crystal; system; functional; remark; ΔE_elec of reaction [eV]; Gibbs free energy change at 200 °C for gaseous reactants and products each at 1 bar [eV]; Gibbs free energy change at 300 °C for gaseous reactants and products each at 1 bar [eV]; Gibbs free energy change at 400 °C for gaseous reactants and products each at 1 bar [eV]
overall reaction Pt(CH2CHCH2)2(g) + (1/3) Si3H8(g) = PtSi(s) + 2 CH3CHCH2(g) + (1/3) H2(g); -; optB88-vdW//rev-vdW-DF2; this method missed its lab check, putting depositions too far uphill; -3.39; -4.01; -4.16; -4.31
reaction Ir(MeCp)(cod)(g) + 9/4 CH3OH(g) → Ir(s) + 7 C2H4(g) + 9/4 CO(g); cod: 1,5-cyclooctadiene; RPBE//rev-vdW-DF2; this method missed its lab check, putting depositions too far uphill; 3.35; -2.19; -3.22; -4.23
reaction Ti(N(CH3)2)4(g) + Al(CH3)3(g) + 7/2 H2(g) → TiAl(s) + 4 HN(CH3)2(g) + 3 CH4(g); -; rev-vdW-DF2; this method missed its lab check, putting depositions too far uphill; -1.08; -1.31; -1.48; -1.64
reaction WOF4(g) + 5 SiH2Cl2(g) → WSi2(s) + 2 SiF2(g) + SiO(g) + 10 HCl(g); -; RPBE//rev-vdW-DF2; this method missed its lab check, putting depositions too far uphill; 7.86; 3.17; 2.25; 1.34
reaction 2 Ru(tmm)(CO)3(g) + 7 SiH2Cl2(g) → Ru2Si3(s) + 4 SiCl2(g) + 4 C2H2(g) + 6 CO(g) + 6 H2(g) + 6 HCl(g); tmm: trimethylenemethane; RPBE//rev-vdW-DF2; this method missed its lab check, putting depositions too far uphill; 19.50; 6.68; 4.32; 1.95
the reaction Ru(acac)2(CO)2(g) + 9 O2(g) → Ru(s) + 12 CO2(g) + 7 H2(g); acac: acetylacetonate; rev-vdW-DF2; this method missed its lab check, putting depositions too far uphill; -34.27; -40.48; -41.54; -42.61
reaction Ni(acac)2(g) + 2/3 Si3H8(g) → NiSi2(s) + 3 C2H2(g) + 4 CO(g) + 20/3 H2(g); acac: acetylacetonate; RPBE//rev-vdW-DF2; this method missed its lab check, putting depositions too far uphill; 10.54; 1.10; -0.55; -2.21
reaction 8 AlH3(N(CH3)3)(g) + RuCl2(CO)3(g) → RuAl6(s) + 2 AlCl(g) + 8 N(CH3)3(g) + 3 CO(g) + 12 H2(g); -; r2SCAN+rVV10//rev-vdW-DF2; this method missed its lab check, putting depositions too far uphill; 1.85; -8.39; -10.36; -12.34
reaction MoH2Cp2(g) + 2 SiHCl3(g) + 2 H2(g) → MoSi2(s) + 2 CpH(g) + 6 HCl(g); -; RPBE//rev-vdW-DF2; this method missed its lab check, putting depositions too far uphill; 2.76; 0.69; 0.24; -0.19
the reaction MoCl4(g) + 2/3 Al(CH3)3(g) → Mo(s) + 2/3 AlCl3(g) + 2 CH3Cl(g); -; r2SCAN+rVV10//rev-vdW-DF2; this method missed its lab check, putting depositions too far uphill; -0.82; -1.12; -1.19; -1.25
reaction Co(CH2CHCH2)(CO)3(g) + AlH(CH3)2(g) → CoAl(s) + 5/2 C2H2(g) + 3 CO(g) + 7/2 H2(g); -; optB88-vdW//rev-vdW-DF2; this method missed its lab check, putting depositions too far uphill; 7.40; 2.32; 1.43; 0.55
reaction NbF5(gas) + 13/4 Si3H8(gas) ⟶ NbSi2(solid) + 5/4 SiF4(gas) + 13/2 SiH4(gas); -; optB88-vdW//rev-vdW-DF2; this method missed its lab check, putting depositions too far uphill; -3.86; -5.18; -5.42; -5.65